According to r2SCAN meta-GGA, CrMnAl₂ [P4mm] has a mean Bader basin volume (Cr) of 14.6 Å³, a mean Bader basin volume (Mn) of 15.1 Å³ and a mean Bader basin volume (Al) of 12.8 Å³. According to HSE06 hybrid DFT, MgHf3Zr4N8 [R-3m] has a theoretical band gap of 0.00 eV. At the r2SCAN meta-GGA level, Rb2TcF7 [Pmmn] shows an electron density of states mass of 34 m_e, an effective density of conduction states at 300 K of 5.1e+21 per cm³, a distance to the next conduction band of its spin of 0.00 eV, a hole density of states mass of 28 m_e, an effective density of valence states at 300 K of 3.8e+21 per cm³ and a distance to the next valence band of its spin of 0.00 eV. At the HSE06 hybrid DFT level, PdSn(BO₃)₂ [P1̄] shows a theoretical band gap of 3.08 eV. According to HSE06 hybrid DFT, CuNiRhO4 [Imma] has a theoretical band gap of 0.00 eV. According to r2SCAN meta-GGA, CaPtAl4 [Pmma] has an interband ε2 (0.5 eV) of 11, an interband ε2 (0.75 eV) of 12, an interband ε2 (1 eV) of 16, an interband ε2 (1.25 eV) of 23, an interband ε2 (1.5 eV) of 28 and an interband ε2 (2 eV) of 42. At the r²SCAN+U level, clinopyroxene NaFeGe₂O₆ shows a shear modulus of 51.0 GPa, a Young's modulus of 129 GPa, a Poisson ratio of 0.26, a density of 4.52 g/cm³, a hydrostatic bulk modulus of 84.5 GPa and a universal anisotropy index of 0.75. According to r²SCAN shifted to the HSE06 gap, CeGdZn₂As₂O₂ [P4mm] has a refractive index at 589 nm (across c) of 3.15 and a refractive index at 589 nm (along c) of 3.12. According to r2SCAN meta-GGA, Zr₃Pt₄Si₄ [Immm] has an elastic constant (C11) of 300 GPa, an elastic constant (C12) of 140 GPa, an elastic constant (C13) of 131 GPa, an elastic constant (C22) of 334 GPa, an elastic constant (C23) of 125 GPa and an elastic constant (C33) of 361 GPa. According to r2SCAN meta-GGA, Fe₅Ni₆Cu [Cmmm] has a states at the Fermi level per eV per atom of its element (Fe 3d) of 0.59, a states at the Fermi level per eV per atom of its element (Ni 3d) of 0.39 and a states at the Fermi level per eV per atom of its element (Cu 3d) of 0.20. At the r2SCAN meta-GGA level, BaGa₂AlSi [Imm2] shows a nearest neighbours (Ga–Si) of 2.57 Å, a nearest neighbours (Al–Si) of 2.62 Å, a nearest neighbours (Ga–Ga) of 2.65 Å and a nearest neighbours (Ba–Ga) of 3.41 Å. At the r2SCAN meta-GGA level, Na3Tl3CrO8 [R-3m] shows a mean electron effective mass of 0.76 electron masses.